## powellite (CaMoO4), -0.5% (110) biaxial strain
MACE-MPA-0 (machine-learned potential) results
lowest zone-center optical phonon frequency (negative if imaginary): 105.6 cm^-1

## Mg2PbO4 [Fd-3m, cubic]
v2-sregTM results
effective mass of electrons: 0.16 m_0

## HfPt4Se9Te [P3m1, trigonal]
hybrid DFT (HSE06) results
remark: doubtful: it includes the strain energy of another functional's geometry
enthalpy of formation: -0.6 eV per atom

## ScSb2Se2S2Br [C2/m, monoclinic], -1% axial strain in the [010] direction
rVV10 results
remark: without LO-TO splitting
maximum zone-center phonon frequency (no LO-TO splitting): 277 cm^-1

## LaYGeSe [R3m, rhombohedral]
OFR2 results
D(E) averaged from about 0.2 eV below to about 0.2 eV above EF: 0.238 states/eV per atom
average band velocity magnitude at EF: 3.729 10⁵ m/s

## Ag2CO3 [P21/m, monoclinic], at 7.5 gigapascals
hybrid DFT (HSE06) results
remark: without LO-TO splitting
maximum zone-center phonon frequency (no LO-TO splitting): 1608 cm^-1

## ZrSi2C3 [Imm2, orthorhombic], -3% axial strain in the [010] direction
hybrid DFT (HSE06) results
lattice parameter a: 3.205 Å
cell length b: 9.614 Å
unit cell dimension c: 4.658 Å
ρ: 4.245 g cm⁻³
mean NN distance: 1.921 Å
shortest C nearest-neighbour distance: 1.876 Å

## TiHf2NbC2 [Pm, monoclinic]
TM results
D(E) averaged from about 0.2 eV below to about 0.2 eV above EF: 0.632 states/eV per atom

## HfSeS [P3m1], 3 + 3 superlattice
CAM-B3LYP results
remark: doubtful: differences from other cells or methods may come from unequal k-meshes, smearings or other settings
calculated VBM–CBM gap: 3.7 eV

## ZnIn2Se4 [P-42m, tetragonal], -2% (001) biaxial strain
optB88-vdW+U results
E_strained − E_unstrained: 3.661 meV atom⁻¹
mean in-plane stress σ∥ (positive = tensile): -1.057 GPa

## MgCdSSe [P3m1, trigonal]
DFT (PBEsol) results
lowest zone-center optical phonon frequency (negative if imaginary): 26.70 cm^-1

## Ir2ZnGe [Fm-3m, cubic], at the lattice parameters of Ni2ZnGe
SOGGA results
D(E) averaged from about 0.2 eV below to about 0.2 eV above EF: 0.351 states/eV per atom
average band velocity magnitude at EF: 4.162 10⁵ m/s
free-carrier plasma energy averaged over all directions: 5.500 eV
(ρλ)_avg over directions: 14.89 10⁻¹⁶ Ω m²

## Sr2ZnO2ClBr [I4mm]
DFT (r2SCAN) results
remark: without LO-TO splitting
maximum zone-center phonon frequency (no LO-TO splitting): 493 cm^-1

## zinc-blende BeS [F-43m, cubic], -1.5% (111) biaxial strain
QSGW results
calculated VBM–CBM gap: 4.9 eV
experimental value: unstrained BeS (F-43m): band gap 5.5 eV

## SrCaCu2Si2 [P4mm, tetragonal]
PET-OMat-S (machine-learned potential) results
enthalpy of formation: -0.3 eV per atom

## CsMg4PAs2 [P4/mmm, tetragonal], -1% (100) biaxial strain
DFT-LDA results
calculated VBM–CBM gap: 1.0 eV